Simulation summary

When N on O's site next to Si on Al's site in theta-Al2O3 (C2/m) (charge +1, spin 1/2, on the Al site with 4 O at a mean 1.77 Å and the O site with 3 Al at a mean 1.79 Å, about C1 symmetry, nucleus: O with 3 Al at 1.76 to 1.88 Å, 2.73 Å from the atom with the most spin) is calculated with r2SCAN on HSE06 geometries (remark: in a test radical the isotropic part was over 25% off the all-electron value), the isotropic ¹⁷O hyperfine coupling a is -2.28 MHz and the axial ¹⁷O hyperfine coupling b (A∥ = a + 2b) is -3.36 MHz. When a substitutional silver impurity at the zinc site complexed with a vacancy on the zinc sublattice in O1 Zn1 (charge +1, spin 1, about C1 symmetry, nucleus: O with 3 Zn at 2.02 to 2.03 Å, 3.65 Å from the atom with the most spin) is calculated with PBEsol on HSE06 geometries (remark: the ground state is unsure), the isotropic ¹⁷O hyperfine coupling a is -7.76 MHz, the axial ¹⁷O hyperfine coupling b (A∥ = a + 2b) is -24.8 MHz, the quadrupole coupling eQVzz/h of ¹⁷O is -2.06 MHz and the net spin on the atom (in its Voronoi cell) is 0.383 electrons. We ran DD-PBE0 on HSE06 geometries on Ir on Zr's site in monoclinic ZrO2 (P21/c) (charge +2, spin 3/2, about C1 symmetry, nucleus: O with 1 Ir at 1.87 Å and 2 Zr at 2.18 to 2.25 Å, 1.87 Å from the atom with the most spin) and found that its isotropic ¹⁷O hyperfine coupling a is -7.61 MHz, its axial ¹⁷O hyperfine coupling b (A∥ = a + 2b) is 7.97 MHz, its quadrupole coupling eQVzz/h of ¹⁷O is -5.25 MHz and its net spin on the atom (in its Voronoi cell) is 0.274 electrons. We ran r2SCAN on HSE06 geometries on a substitutional calcium impurity at the gallium site complexed with a vacancy on the oxygen sublattice in monoclinic Ga2O3 (charge 0, spin 1/2, on the O site with 3 Ga at a mean 1.91 Å and the Ga site with 6 O at a mean 2.00 Å, about C1 symmetry, nucleus: O with 3 Ga at 1.85 to 1.97 Å, 3.28 Å from the atom with the most spin) (remark: this charge is never the stable one; in a test radical the isotropic part was over 25% off the all-electron value) and found that its isotropic ¹⁷O hyperfine coupling a is -15.8 MHz and its axial ¹⁷O hyperfine coupling b (A∥ = a + 2b) is -2.37 MHz. When Ba on Hf's site next to Ti on Hf's site in monoclinic HfO2 (P21/c) (charge -1, spin 1/2, about C1 symmetry, nucleus: O with 1 O at 2.04 Å and 3 Hf at 2.11 to 2.23 Å, with the most spin) is calculated with DD-PBE0 on HSE06 geometries (remark: this charge is never the stable one), the isotropic ¹⁷O hyperfine coupling a is -71.0 MHz, the axial ¹⁷O hyperfine coupling b (A∥ = a + 2b) is -96.2 MHz, the quadrupole coupling eQVzz/h of ¹⁷O is -8.32 MHz and the net spin on the atom (in its Voronoi cell) is 0.585 electrons. We ran PBEsol on HSE06 geometries on N on O's site in bixbyite In2O3 (Ia-3) (charge +2, spin 1/2, about C1 symmetry, nucleus: O with 1 N at 1.39 Å and 2 In at 2.21 to 2.48 Å, 1.39 Å from the atom with the most spin) and found that its isotropic ¹⁷O hyperfine coupling a is -12.6 MHz, its axial ¹⁷O hyperfine coupling b (A∥ = a + 2b) is -44.5 MHz, its quadrupole coupling eQVzz/h of ¹⁷O is -10.1 MHz and its net spin on the atom (in its Voronoi cell) is 0.258 electrons. We ran DD-PBE0 on HSE06 geometries on a substitutional iridium impurity at the germanium site in rutile GeO2 (P42/mnm) (charge +1, spin 1, about D2h symmetry, nucleus: O with 2 Ge at 1.89 to 1.95 Å and 1 Ir at 1.93 Å, 1.93 Å from the atom with the most spin, mean of 4 alike) and found that its isotropic ¹⁷O hyperfine coupling a is -6.78 MHz, its axial ¹⁷O hyperfine coupling b (A∥ = a + 2b) is -11.6 MHz, its quadrupole coupling eQVzz/h of ¹⁷O is 5.99 MHz and its net spin on the atom (in its Voronoi cell) is 0.128 electrons. We ran r2SCAN on HSE06 geometries on a substitutional iridium impurity at the titanium site in rutile TiO2 (charge 0, spin 1/2, about C2h symmetry, nucleus: O with 3 Ti at 1.94 to 1.98 Å, 4.57 Å from the atom with the most spin, mean of 4 alike) (remark: in a test radical the isotropic part was over 25% off the all-electron value) and found that its isotropic ¹⁷O hyperfine coupling a is -0.42 MHz and its axial ¹⁷O hyperfine coupling b (A∥ = a + 2b) is -0.60 MHz. We ran DD-PBE0 on HSE06 geometries on silicon on the hafnium site complexed with silicon on the hafnium site in zircon-type HfSiO4 (charge +3, spin 3/2, about C1 symmetry, nucleus: O with 1 Si at 1.68 Å and 1 Hf at 2.18 Å, 2.82 Å from the atom with the most spin) and found that its isotropic ¹⁷O hyperfine coupling a is -18.2 MHz, its axial ¹⁷O hyperfine coupling b (A∥ = a + 2b) is -42.3 MHz, its quadrupole coupling eQVzz/h of ¹⁷O is -13.9 MHz and its net spin on the atom (in its Voronoi cell) is 0.831 electrons. When F on O's site next to a vacancy of Y in cubic Y2O3 (Ia-3) (charge -1, spin 1/2, on the Y site with 6 O at a mean 2.28 Å, about C1 symmetry, nucleus: O with 3 Y at 2.28 to 2.40 Å, with the most spin) is calculated with DD-PBE0 on HSE06 geometries (remark: this charge is never the stable one), the isotropic ¹⁷O hyperfine coupling a is -42.0 MHz, the axial ¹⁷O hyperfine coupling b (A∥ = a + 2b) is -128 MHz, the quadrupole coupling eQVzz/h of ¹⁷O is -16.2 MHz and the net spin on the atom (in its Voronoi cell) is 0.898 electrons. When Al on Zr's site next to W on Hf's site in HfZrO4 (Pc) (polar orthorhombic phase, Hf and Zr in alternate (001) planes, charge 0, spin 1/2, about C1 symmetry, nucleus: O with 1 W at 2.06 Å, 2 Zr at 2.12 to 2.24 Å, 1 Hf at 2.35 Å and 1 O at 2.37 Å, 2.06 Å from the atom with the most spin) is calculated with HSE06, the isotropic ¹⁷O hyperfine coupling a is 0.07 MHz, the axial ¹⁷O hyperfine coupling b (A∥ = a + 2b) is -5.95 MHz, the quadrupole coupling eQVzz/h of ¹⁷O is -3.09 MHz, the field-gradient asymmetry η is 0.15, the net spin on the atom (in its Voronoi cell) is 0.039 electrons and the net p spin on the atom (in its PAW sphere) is 0.013 electrons. When a substitutional carbon impurity at the nitrogen site complexed with a substitutional phosphorus impurity at the silicon site in orthorhombic N2 O1 Si2 (Cmc21) (charge -1, spin 1/2, about C1 symmetry, nucleus: O with 2 Si at 1.60 to 1.62 Å, 3.87 Å from the atom with the most spin) is calculated with DD-PBE0 on HSE06 geometries (remark: this charge is never the stable one), the isotropic ¹⁷O hyperfine coupling a is -6.36 MHz, the axial ¹⁷O hyperfine coupling b (A∥ = a + 2b) is -0.58 MHz, the quadrupole coupling eQVzz/h of ¹⁷O is -5.25 MHz and the net spin on the atom (in its Voronoi cell) is 0.006 electrons. We ran HSE06 on C on O's site next to interstitial K in alpha-quartz SiO2 (P3221) (charge 0, spin 1/2, about C1 symmetry, nucleus: O with 2 Si at 1.61 Å, 2.74 Å from the atom with the most spin) and found that its isotropic ¹⁷O hyperfine coupling a is -5.74 MHz, its axial ¹⁷O hyperfine coupling b (A∥ = a + 2b) is -1.53 MHz, its quadrupole coupling eQVzz/h of ¹⁷O is -5.23 MHz, its field-gradient asymmetry η is 0.18, its net spin on the atom (in its Voronoi cell) is 0.009 electrons and its net s spin on the atom (in its PAW sphere) is 0.001 electrons. When a substitutional rhodium impurity at the gallium site in monoclinic Ga1 In1 O4 Zn1 (P2/m) (Ga and Zn ordered in rows, charge -1, spin 1/2, about Cs symmetry, nucleus: O with 2 Zn at 1.92 Å, 1 Ga at 1.96 Å and 1 Rh at 2.25 Å, 2.25 Å from the atom with the most spin) is calculated with HSE06, the isotropic ¹⁷O hyperfine coupling a is -71.9 MHz, the axial ¹⁷O hyperfine coupling b (A∥ = a + 2b) is -14.4 MHz, the quadrupole coupling eQVzz/h of ¹⁷O is -0.65 MHz, the field-gradient asymmetry η is 0.29, the net spin on the atom (in its Voronoi cell) is 0.088 electrons and the net s spin on the atom (in its PAW sphere) is 0.009 electrons. We ran r2SCAN on HSE06 geometries on a substitutional zirconium impurity at the lanthanum site complexed with a vacancy on the oxygen sublattice in hexagonal La2O3 (charge +2, spin 1/2, on the O site with 4 La at a mean 2.39 Å, about C3v symmetry, nucleus: O with 1 Zr at 2.14 Å and 3 La at 2.40 to 2.49 Å, 2.4 Å from the atom with the most spin, mean of 3 alike) (remark: in a test radical the isotropic part was over 25% off the all-electron value) and found that its isotropic ¹⁷O hyperfine coupling a is -4.60 MHz and its axial ¹⁷O hyperfine coupling b (A∥ = a + 2b) is -1.47 MHz. We ran HSE06 on a substitutional cobalt impurity at the titanium site in antiferrodistortive SrTiO3 (charge 0, spin 1/2, about C1 symmetry, nucleus: O with 1 Co at 1.83 Å, 1 Ti at 2.13 Å and 4 Sr at 2.63 to 2.79 Å, 1.83 Å from the atom with the most spin) (remark: some of the distortion may be the host's own) and found that its isotropic ¹⁷O hyperfine coupling a is -5.97 MHz, its axial ¹⁷O hyperfine coupling b (A∥ = a + 2b) is -14.9 MHz, its quadrupole coupling eQVzz/h of ¹⁷O is -8.02 MHz, its field-gradient asymmetry η is 0.30, its net spin on the atom (in its Voronoi cell) is 0.027 electrons and its net s spin on the atom (in its PAW sphere) is 0.001 electrons. We ran HSE06 on a substitutional molybdenum impurity at the tin site in rutile SnO2 (charge +1, spin 1/2, about D2h symmetry, nucleus: O with 3 Sn at 2.06 Å, 3.61 Å from the atom with the most spin, mean of 4 alike) and found that its isotropic ¹⁷O hyperfine coupling a is -0.90 MHz, its axial ¹⁷O hyperfine coupling b (A∥ = a + 2b) is 0.22 MHz, its quadrupole coupling eQVzz/h of ¹⁷O is 6.70 MHz, its field-gradient asymmetry η is 0.09 and its net spin on the atom (in its Voronoi cell) is 0.001 electrons.